Within r²SCAN, the (100) surface of ordered Hf0.5Zr0.5N (Pmmn, No. 59) (14.1-Å-thick slab) is found to have a nearest-neighbor distance averaged over all atoms of 2.205 angstrom, an extent of the slab's atomic coordinates along the surface normal of 12.65 angstrom and a minimum atomic pair distance r_min of 2.069 angstrom.

Within r²SCAN, the (001) surface of strontium osmium oxide SrOsO3 (C2/m, No. 12) (8.2-Å-thick slab) is found to have a nearest-neighbor distance averaged over all atoms of 1.978 angstrom, an extent of the slab's atomic coordinates along the surface normal of 6.746 angstrom and a minimum atomic pair distance r_min of 1.733 angstrom.

The (001) surface of aluminum phosphide (P42/mnm, No. 136) (7.8-Å-thick slab) was studied in HSE06, where its nearest-neighbor distance averaged over all atoms equals 2.311 angstrom, its extent of the slab's atomic coordinates along the surface normal equals 6.154 angstrom and its minimum atomic pair distance r_min equals 2.302 angstrom.

The (100) surface of Sc-Rh-Pt-In compound ScRhPtIn (I-4m2, No. 119) (12.8-Å-thick slab) was studied in r²SCAN, where its nearest-neighbor distance averaged over all atoms equals 2.734 angstrom, its extent of the slab's atomic coordinates along the surface normal equals 11.47 angstrom and its minimum atomic pair distance r_min equals 2.552 angstrom.

Within r²SCAN, the (0001) surface of V4Cr2Mn3 (P-3m1) (14.9 Å film) is found to have a nearest-neighbor distance averaged over all atoms of 2.370 angstrom, an extent of the slab's atomic coordinates along the surface normal of 13.54 angstrom and a minimum atomic pair distance r_min of 2.184 angstrom.

The (10-11) surface of Nb-W-Mo compound Nb3W2Mo2 (R-3m, No. 166) (3.8-Å-thick slab) was studied in r²SCAN, where its nearest-neighbor distance averaged over all atoms equals 2.467 angstrom, its extent of the slab's atomic coordinates along the surface normal equals 2.520 angstrom and its minimum atomic pair distance r_min equals 2.302 angstrom.

A sheet of SnSb3Te6 (Cm) (1 layer) was studied in r2SCAN+D3(BJ), where its nearest-neighbor distance averaged over all atoms equals 3.002 angstrom, its thickness t measured between outermost atomic centres equals 7.412 angstrom, its unit-cell parameter a equals 4.223 angstrom and its unit-cell parameter b equals 7.375 angstrom.

The (110) surface of Sr-Mg-Sn compound Sr2MgSn (Fm-3m, No. 225) (14.2-Å-thick slab) was studied in r²SCAN, where its nearest-neighbor distance averaged over all atoms equals 3.463 angstrom, its extent of the slab's atomic coordinates along the surface normal equals 11.84 angstrom and its minimum atomic pair distance r_min equals 3.395 angstrom.

The (001) surface of AuAsTe (P-1) (12.1 Å film) was studied in PBEsol, where its nearest-neighbor distance averaged over all atoms equals 2.585 angstrom, its extent of the slab's atomic coordinates along the surface normal equals 9.420 angstrom and its minimum atomic pair distance r_min equals 2.533 angstrom.

The (001) surface of Ti8In (I4/mmm) (5.9 Å film) was studied in r²SCAN, where its nearest-neighbor distance averaged over all atoms equals 2.753 angstrom, its extent of the slab's atomic coordinates along the surface normal equals 4.083 angstrom and its minimum atomic pair distance r_min equals 2.704 angstrom.

Within HSE06, the (010) surface of Al2 Ga1 P2 Sb1 (Cm, No. 8) (10.0-Å-thick slab) is found to have a nearest-neighbor distance averaged over all atoms of 2.395 angstrom, an extent of the slab's atomic coordinates along the surface normal of 8.931 angstrom and a minimum atomic pair distance r_min of 2.312 angstrom.

Within r²SCAN, the (100) surface of La-Ag-Ga compound La6AgGa (I4/mmm, No. 139) (5.3-Å-thick slab) is found to have a nearest-neighbor distance averaged over all atoms of 3.223 angstrom, an extent of the slab's atomic coordinates along the surface normal of 3.143 angstrom and a minimum atomic pair distance r_min of 3.133 angstrom.

The (001) surface of Ba-Mg-Sc-Bi compound Ba2Mg2ScBi4 (C2/m, No. 12) (21.6-Å-thick slab) was studied in r²SCAN, where its nearest-neighbor distance averaged over all atoms equals 3.040 angstrom, its extent of the slab's atomic coordinates along the surface normal equals 19.99 angstrom and its minimum atomic pair distance r_min equals 2.836 angstrom.

Within PBEsol, the (10-10) surface of Ti2Mn3Si (P63/mmc) (4.1 Å film) is found to have a nearest-neighbor distance averaged over all atoms of 2.347 angstrom, an extent of the slab's atomic coordinates along the surface normal of 3.250 angstrom and a minimum atomic pair distance r_min of 2.047 angstrom.

Within r²SCAN, the (10-10) surface of Sc-Cu-In compound ScCuIn (P-62m, No. 189) (12.7-Å-thick slab) is found to have a nearest-neighbor distance averaged over all atoms of 2.712 angstrom, an extent of the slab's atomic coordinates along the surface normal of 11.26 angstrom and a minimum atomic pair distance r_min of 2.651 angstrom.

The (110) surface of C2 Hf1 N1 Ti2 (I4mm, No. 107) (6.6-Å-thick slab) was studied in r²SCAN, where its nearest-neighbor distance averaged over all atoms equals 2.118 angstrom, its extent of the slab's atomic coordinates along the surface normal equals 4.601 angstrom and its minimum atomic pair distance r_min equals 2.022 angstrom.

Within r2SCAN+D3(BJ), a sheet of Sn3TeSe8 (R-3m) (2 layers) is found to have a nearest-neighbor distance averaged over all atoms of 2.723 angstrom, a thickness t measured between outermost atomic centres of 9.546 angstrom and an average interlayer spacing of 6.327 angstrom.

Within r²SCAN, the (010) surface of bowieite (rhodium(III) sulfide) (6.0-Å-thick slab) is found to have a nearest-neighbor distance averaged over all atoms of 2.286 angstrom, an extent of the slab's atomic coordinates along the surface normal of 5.269 angstrom and a minimum atomic pair distance r_min of 2.238 angstrom.

Within r²SCAN, the (100) surface of MgPdAu6 (I4/mmm) (6.0 Å film) is found to have a nearest-neighbor distance averaged over all atoms of 2.823 angstrom, an extent of the slab's atomic coordinates along the surface normal of 4.044 angstrom and a minimum atomic pair distance r_min of 2.782 angstrom.

Within r²SCAN, the (110) surface of hafnium vanadium carbide Hf2VC3 (I4/mmm, No. 139) (9.0-Å-thick slab) is found to have a nearest-neighbor distance averaged over all atoms of 2.125 angstrom, an extent of the slab's atomic coordinates along the surface normal of 6.852 angstrom and a minimum atomic pair distance r_min of 1.934 angstrom.

Within r²SCAN, the (100) surface of Ti-Ir-Au compound TiIrAu (C2/m, No. 12) (4.4-Å-thick slab) is found to have a nearest-neighbor distance averaged over all atoms of 2.530 angstrom, an extent of the slab's atomic coordinates along the surface normal of 3.074 angstrom and a minimum atomic pair distance r_min of 2.431 angstrom.

A sheet of SiTe (Cmc21) (3 layers) was studied in HSE06+D3, where its nearest-neighbor distance averaged over all atoms equals 2.445 angstrom, its thickness t measured between outermost atomic centres equals 19.48 angstrom and its average interlayer spacing equals 7.518 angstrom.

The (110) surface of Ca-Hf-Ni compound CaHfNi2 (P4/mmm, No. 123) (4.5-Å-thick slab) was studied in r²SCAN, where its nearest-neighbor distance averaged over all atoms equals 2.532 angstrom, its extent of the slab's atomic coordinates along the surface normal equals 2.708 angstrom and its minimum atomic pair distance r_min equals 2.377 angstrom.

The (10-10) surface of Mg-La-Pd-In compound Mg3La3PdIn2 (P-62m, No. 189) (6.6-Å-thick slab) was studied in r²SCAN, where its nearest-neighbor distance averaged over all atoms equals 2.956 angstrom, its extent of the slab's atomic coordinates along the surface normal equals 5.031 angstrom and its minimum atomic pair distance r_min equals 2.856 angstrom.